Simulation summary

| crystal | system | method | remark | result |
|---|---|---|---|---|
| bare Ru(0001) slab | surface Ru atom (bonded to H and 9 Ru; level with the adsorbate-free surface's top heavy atom; one of 2 alike) beside reacted PhSH (split into C6H5S (on Ru) and H (on Ru)), adsorbed at a surface density of 0.99 × 10¹⁴ per cm² | r2SCAN+rVV10 | other products may be lower | Ru–H bond length 1.92 Å; Ru-Ru bond length (min) 2.55 Å; maximum Ru–Ru bond length 2.79 Å |
| bare, unpassivated (110) RuAl | surface Ru atom (bonded to H, 6 Al and 4 Ru, and to Si of the adsorbate; 0.1 Å above the adsorbate-free surface's top heavy atom; one of 4 alike) beside reacted Si2H6 (split into 2 × SiH (on Ru) and 4 × H (on Ru)), adsorbed at a surface density of 1.00 × 10¹⁴ per cm² | r2SCAN+rVV10 | other products may be lower | Ru–H bond length 1.76 Å; min. Ru-Al bond distance 2.55 Å; longest Ru–Al bond 2.66 Å; Ru-Ru bond length (min) 2.96 Å; maximum Ru–Ru bond length 3.04 Å; interatomic distance of the Ru-Si bond (substrate to adsorbate) 2.26 Å |